monoclinic Ba2ZnTeO6 [No. 12] by DFT (r2SCAN) -> magnetic moment 0.00 μB per atom
Pb7BeSn8Te16 [Cm] by HSEsol -> magnetic moment 0.00 μB per atom